Calculated properties

crystal, space group, case, method, tensile modulus at low strain [GPa]
cubic AlMo₃, Pm3̄n, "Cr₃Si-type, uniaxial tension along [110], other stress components relaxed", r2SCAN, 310
CaO, Fm-3m, "in tension along [100], other stresses relaxed", r2SCAN, 206